Calculated properties

GGA-PBEsol run on Zr2VTa (#166) (remark: not the ground state) finished: ΔEf = 0.22 eV atom⁻¹
PET-OMat-S (machine-learned potential) run on ZrTaAs2 (#187) finished: ΔEf = -0.67 eV atom⁻¹
r²SCAN run on K2MgI4 (#139) finished: ΔEf = -1.57 eV atom⁻¹
HSE run on WRu3 (#123) finished: ΔEf = 0.13 eV atom⁻¹